compound  case  theory  remark  result
HfO2(-111) (monoclinic, chlorinated, terminal Cl 2.3/nm², bridging Cl 6.9/nm²)  reaction Cl* + BuSH → SBu* + HCl (BuSH = butanethiol), surface cell area 1.31 nm², p = 10 Pa  transition-state theory on ωB97M-V//r2SCAN+rVV10  not checked against measurements; includes the strain of a crowded layer  Arrhenius-form activation energy for release of the gaseous product from the surface at 250 °C 0.24 eV; lg(k_des/s⁻¹) for gaseous product desorption, T = 250 °C 12.5
OH-terminated amorphous SiO2 (4.1 OH nm⁻²)  reaction O-H* + Ta(NtBu)(NMe2)3 → O-Ta(NtBu)(NMe2)2* + HNMe2 (Ta(NtBu)(NMe2)3 = (tert-butylimido)tris(dimethylamido)tantalum), surface cell area 1.45 nm², p = 10 Pa  transition-state theory on rev-vdW-DF2//r2SCAN+rVV10  not checked against measurements; one patch of a glass that a learned potential made; the slab has a lower form  Arrhenius-form activation energy for release of the gaseous product from the surface at 250 °C 0.54 eV; lg(k_des/s⁻¹) for gaseous product desorption, T = 250 °C 13.0
OH-terminated amorphous Al2O3 (7.2 OH nm⁻²)  reaction C2H5S* + H2 → EtSH + H* at a full inhibitor layer of ethanethiol (bound by EtSH + OH* → C2H5S* + H2O; 4.5 per nm²), surface cell area 1.11 nm², p = 10 Pa  transition-state theory on r2SCAN+rVV10  this method missed its lab check on layers' densities and losses; one patch of a glass that a learned potential made; the slab has a lower form  Arrhenius-form activation energy for release of the gaseous product from the surface at 250 °C 0.62 eV; log10 of the pre-exponential factor for product desorption in s⁻¹ at 250 °C 16.6; lg(k_des/s⁻¹) for gaseous product desorption, T = 250 °C 10.7
a-Si3N4 with 4.3 NH2/nm² and 4.3 NH/nm²  reaction [C3H4F3S]* + MoO2Cl2 → Cl* + [C3H4F3S]MoO2Cl at a full inhibitor layer of CF3C2H4SH (bound by CF3C2H4SH + NH2* → C3H4SF3* + NH3; 3.4 per nm²), surface cell area 1.16 nm², p = 10 Pa  transition-state theory on ωB97M-V//r2SCAN+rVV10  not checked against measurements; its edge-sharing tetrahedra may be unusually reactive; one patch of a glass that a learned potential made; the slab has a lower form; with estimated vibrations  Arrhenius-form activation energy for release of the gaseous product from the surface at 400 °C 0.91 eV; lg(k_des/s⁻¹) for gaseous product desorption, T = 400 °C 12.4